Q: What does diffusion Monte Carlo on cohesion (with LDA's fixed nodes) give for cubic strontium fluoride?
A: The cohesive energy by diffusion Monte Carlo is 5.43 eV per atom.
Experiment gives it a cohesive energy of 367.1 kcal/mol.

Q: What does diffusion Monte Carlo on cohesion (with LDA's fixed nodes) give for NaMgSb (P4/nmm)?
A: The cohesive energy by diffusion Monte Carlo is 2.38 eV per atom.

Task: estimate the diffusion Monte Carlo on cohesion (with LDA's fixed nodes) result for wurtzite aluminum nitride.
Answer: cohesive energy by diffusion Monte Carlo 5.83 eV per atom
Measurements on it find a cohesive energy of 266 kcal/mol (atomization energy per formula unit).

Task: estimate the diffusion Monte Carlo on cohesion (with LDA's fixed nodes) result for NaCa2IO6 (P21/c).
Answer: cohesive energy by diffusion Monte Carlo 4.23 eV per atom

Task: estimate the diffusion Monte Carlo on cohesion (with LDA's fixed nodes) result for TeS$_2$ (tellurium disulfide) (R$\bar{3}$m).
Answer: cohesive energy by diffusion Monte Carlo 2.48 eV per atom

Q: What does diffusion Monte Carlo on cohesion (with LDA's fixed nodes) give for Ba$_2$MgC$_3$O$_9$ (P31c)?
A: The cohesive energy by diffusion Monte Carlo is 5.89 eV per atom.

Q: What does diffusion Monte Carlo on cohesion (with LDA's fixed nodes) give for chalcopyrite silver gallium telluride?
A: The cohesive energy by diffusion Monte Carlo is 3.01 eV per atom.
As measured, it has a cohesive energy of 2.81 eV per atom (heat of atomization).

Task: estimate the diffusion Monte Carlo on cohesion (with LDA's fixed nodes) result for SeS7 (P1).
Answer: cohesive energy by diffusion Monte Carlo 2.81 eV per atom

Q: What does diffusion Monte Carlo on cohesion (with LDA's fixed nodes) give for BaSrMgTeO6 (F-43m)?
A: The cohesive energy by diffusion Monte Carlo is 4.79 eV per atom.

Q: What does diffusion Monte Carlo on cohesion (with LDA's fixed nodes) give for Ca2BeN2 (I4/mmm)?
A: The cohesive energy by diffusion Monte Carlo is 4.43 eV per atom.

Q: What does diffusion Monte Carlo on cohesion (with LDA's fixed nodes) give for SbI (antimony monoiodide) (C2/m)?
A: The cohesive energy by diffusion Monte Carlo is 2.152 eV per atom.

Task: estimate the diffusion Monte Carlo on cohesion (with LDA's fixed nodes) result for CsSe$_4$ (Pbcm).
Answer: cohesive energy by diffusion Monte Carlo 2.672 eV per atom

Q: What does diffusion Monte Carlo on cohesion (with LDA's fixed nodes) give for MgSe$_2$O$_5$ (magnesium diselenite) (Pbcn)?
A: The cohesive energy by diffusion Monte Carlo is 3.87 eV per atom.

Q: What does diffusion Monte Carlo on cohesion (with LDA's fixed nodes) give for pyrite-type magnesium ditelluride?
A: The cohesive energy by diffusion Monte Carlo is 2.84 eV per atom.

Task: estimate the diffusion Monte Carlo on cohesion (with LDA's fixed nodes) result for CaCTeO5 (Pbca).
Answer: cohesive energy by diffusion Monte Carlo 5.06 eV per atom

Task: estimate the diffusion Monte Carlo on cohesion (with LDA's fixed nodes) result for CaAl$_2$S$_4$ (calcium thioaluminate) (Fddd).
Answer: cohesive energy by diffusion Monte Carlo 4.604 eV per atom

Task: estimate the diffusion Monte Carlo on cohesion (with LDA's fixed nodes) result for Al$_2$SiTe (I$\bar{4}$2d).
Answer: cohesive energy by diffusion Monte Carlo 3.735 eV per atom

Task: estimate the diffusion Monte Carlo on cohesion (with LDA's fixed nodes) result for zinc-blende beryllium selenide.
Answer: cohesive energy by diffusion Monte Carlo 3.98 eV per atom
In experiments on BeSe (F-43m), the cohesive energy is 725 kJ/mol (heats of formation).

Q: What does diffusion Monte Carlo on cohesion (with LDA's fixed nodes) give for hexagonal lithium borohydride?
A: The cohesive energy by diffusion Monte Carlo is 3.19 eV per atom.

Q: What does diffusion Monte Carlo on cohesion (with LDA's fixed nodes) give for gehlenite C2AS?
A: The cohesive energy by diffusion Monte Carlo is 6.234 eV per atom.

Task: estimate the diffusion Monte Carlo on cohesion (with LDA's fixed nodes) result for Ba4P2O (Cmce).
Answer: cohesive energy by diffusion Monte Carlo 4.04 eV per atom

Q: What does diffusion Monte Carlo on cohesion (with LDA's fixed nodes) give for Al$_{17}$O$_{21}$N$_3$ (P1)?
A: The cohesive energy by diffusion Monte Carlo is 6.28 eV per atom.

Task: estimate the diffusion Monte Carlo on cohesion (with LDA's fixed nodes) result for Ca$_5$O$_6$H$_2$ (P$\bar{3}$m1).
Answer: cohesive energy by diffusion Monte Carlo 5.12 eV per atom

Task: estimate the diffusion Monte Carlo on cohesion (with LDA's fixed nodes) result for paraelectric barium aluminate.
Answer: cohesive energy by diffusion Monte Carlo 6.25 eV per atom